Computed values

Task: estimate the r2SCAN result for Mg1 Mo2 Si2 [P4/mbm].
Answer: abs(C_Q) for Mo 2.41 MHz, highest NQR transition frequency for Mo 0.661 MHz, V_zz at the Si nucleus -0.91 ×10²¹ V/m² and EFG asymmetry parameter η at the Si site 0.08

Task: estimate the r2SCAN result for Ga5 La1 Ru2 [Immm].
Answer: abs(C_Q) for Ru 57.6 MHz and highest NQR transition frequency for Ru 17.2 MHz